formula  space group  case  theory  remark  result
Sr₅OS₄  #79  -  r²SCAN and r²SCAN+rVV10  signs depend on the cell's orientation  electronic contribution to the electro-optic coefficient r51 0.03 pm/V; electronic contribution to the electro-optic coefficient r13 0.03 pm/V; electronic contribution to the electro-optic coefficient r33 -0.39 pm/V; electronic contribution to the electro-optic coefficient r41 0.00 pm/V
VAg₃Se₂S₂  #35  holes in the valence band  r²SCAN+SOC  The undoped crystal's own electrons and holes change the coefficient by 10 μV/K or more up to 10¹⁸ per cm³ at 600 K and up to 10¹⁹ at 900 K, and the second set's often at heavier doping and lower temperature too. Those values hang on the gap, and on giving electrons and holes the same relaxation time. r2SCAN usually makes a gap too narrow. HSE06 gives these bands a gap of 1.57 eV  peak thermoelectric power factor per relaxation time at 300 K for a thermopower magnitude of 100 μV/K or more 15 ×10¹⁰ W/(m K² s)
Mo₃VSe₈  #187  -  PBEsol+U  -  maximum polar-mode LO frequency ω_LO 362 cm-1
Y3HfN4  Cmmm  -  r2SCAN  -  rms Fermi velocity 0.93 ×10⁶ m/s; Allen–Dynes logarithmically averaged phonon energy 35 meV; root-mean-square phonon energy ħω_2 weighted by electron–phonon coupling 43 meV; product λ⟨ω²⟩ of electron-phonon coupling strength and mean-square phonon energy 620 meV²; phonon energy at which the cumulative electron-phonon coupling λ(ω) reaches half its total 44 meV; high-energy cut-off of the phonon spectrum 74 meV
In₂MnSeS₃  #1  at 600 K  r²SCAN+rVV10  -  frequency below which phonons contribute 50% of κ_L 34 cm-1; frequency below which phonons contribute 90% of κ_L 61 cm-1
ZnB₂O₄ (zinc metaborate)  #15  at 300 K  r2SCAN  -  third- to second-order force ratio F_3/F_2 in percent at classical thermal displacements 11; four-phonon scattering as a percentage of all scattering of heat-carrying phonons 15; percentage contribution of tunneling to thermal conductivity 6
V6C5  P3112  at 300 K  r2SCAN  -  frequency below which phonons contribute 50% of κ_L 130 cm-1; frequency below which phonons contribute 90% of κ_L 196 cm-1
Ba4Fe2S4I5  I4/m  -  r²SCAN+rVV10  -  Fe-projected spin moment magnitude from a calculation with spin-orbit coupling 3.20 μ_B
Zn₃CdO₄  #156  at 300 K  r2SCAN  -  median group velocity of heat-carrying phonons along the direction of highest thermal conductivity 1.8 km s⁻¹; median phonon scattering time for heat-carrying modes in the direction of best heat conduction 14 ps
Gd₂Hf₂O₇ (gadolinium hafnate)  #12  at 300 K  r2SCAN  -  median MFP of heat-carrying phonons 37 nm; median group velocity v_g of the heat carriers 2.5 km s⁻¹; median τ_ph (heat carriers) 14 ps
Tb(HCO2)3  R3m  holes  HSE06  -  thermoelectric power (TEP) at 900 K with doping of 1e+18 per cubic centimetre 860 μV K⁻¹; thermoelectric power (TEP) at 900 K with doping of 1e+19 per cubic centimetre 662 μV K⁻¹; thermoelectric power (TEP) at 900 K with doping of 1e+20 per cubic centimetre 464 μV K⁻¹; thermoelectric power (TEP) at 900 K with doping of 1e+21 per cubic centimetre 263 μV K⁻¹
Heusler InAu₂Sc  -  -  r2SCAN  -  Drude plasma frequency 6.1 eV; rms Fermi velocity 0.80 ×10⁶ m/s; Allen–Dynes logarithmically averaged phonon energy 6.2 meV; root-mean-square phonon energy ħω_2 weighted by electron–phonon coupling 10 meV; product λ⟨ω²⟩ of electron-phonon coupling strength and mean-square phonon energy 70 meV²; phonon energy at which the cumulative electron-phonon coupling λ(ω) reaches half its total 5.5 meV
KInTe2  I4/mcm  at 300 K  r²SCAN+rVV10  -  a-axis κ_ph within one 100 nm crystallite 0.70 W/m·K; phonon thermal conductivity in the b direction inside one 100 nm grain 0.70 W/m·K; lattice thermal conductivity along the c axis within a single 100 nm grain 2.3 W/m·K
Pd₃Se₄  #227  -  r2SCAN  -  temperature coefficient of resistance (TCR) at 300 K 0.35 % per K; specific electrical resistance at 77 K 10 μΩ·cm; resistivity of a 8 nm nanowire along the most favorable of the three axes at 300 K 78 μΩ·cm; electronic mean free path λ at T = 300 K weighted by contribution to the current 4.8 nm; Drude lifetime τ_D at T = 300 K 11 fs; electronic part of the thermal conductivity at 300 K derived from the electrical resistivity via the W–F law 13 W/m·K
Zn3Se2S  Cc  holes  HSE06+SOC  -  thermoelectric power (TEP) at 600 K with doping of 1e+18 per cubic centimetre 617 μV K⁻¹; thermoelectric power (TEP) at 600 K with doping of 1e+19 per cubic centimetre 420 μV K⁻¹; thermoelectric power (TEP) at 600 K with doping of 1e+20 per cubic centimetre 234 μV K⁻¹; thermoelectric power (TEP) at 600 K with doping of 1e+21 per cubic centimetre 97 μV K⁻¹
LiKN₂H₄S₂O₆  #4  -  r2SCAN  -  powder d_eff 0.18 pm/V; largest nonlinear optical coefficient d with fundamental and second harmonic polarised in the same direction 0.24 pm/V; Miller δ 0.093 pm/V
TiFeF₆  #2  -  r²SCAN+U and HSE06  -  high-frequency dielectric constant 2.51; ε_ion 4.78; refractive index (RI) 1.59; birefringence magnitude 0.067; normal-incidence reflectance below the band gap 0.051; α_el 8.62 Å³ per formula unit
C6H6AgClO4  Cmcm  -  r²SCAN and r²SCAN+rVV10  -  static dielectric constant κ 5
RuSrO₄  #88  -  r2SCAN  -  average on-site harmonic force constant for strontium 102 N/m; average on-site harmonic force constant for ruthenium 657 N/m; average on-site harmonic force constant for oxygen 214 N/m
Ga₅Mn₂  #127  -  r2SCAN  -  maximum phonon frequency 267 cm-1; average phonon frequency 161 cm-1; equivalent Debye temperature for the first phonon frequency moment 308 K; max. phononic bandgap width 0 cm-1; zero-point energy 29.9 meV/atom; constant-volume specific heat (Cv, 298 K) 0.361 J/(g K)
Cd2UO5  C2/c  -  r2SCAN  -  rms displacement of Cd along the a axis at 298 K 0.090 Å; RMS atomic displacement (Cd, b axis, 298 K) 0.097 Å; square root of the c-axis mean-square displacement (MSD) of Cd at 298 K 0.130 Å; rms displacement of U along the a axis at 298 K 0.076 Å; RMS atomic displacement (U, b axis, 298 K) 0.078 Å; square root of the c-axis mean-square displacement (MSD) of U at 298 K 0.073 Å
β-diantimony tetroxide  -  at 600 K  r2SCAN  -  median MFP of heat-carrying phonons 27 nm; median group velocity v_g of the heat carriers 3.0 km s⁻¹; median τ_ph (heat carriers) 8.6 ps
fcc palladium  -  at 300 K  r2SCAN  -  frequency below which phonons contribute 50% of κ_L 114 cm-1; frequency below which phonons contribute 90% of κ_L 162 cm-1
In₂SeS₂  #109  at 300 K  r²SCAN+rVV10  -  median MFP of heat-carrying phonons 29 nm; median group velocity v_g of the heat carriers 1.4 km s⁻¹; median τ_ph (heat carriers) 22 ps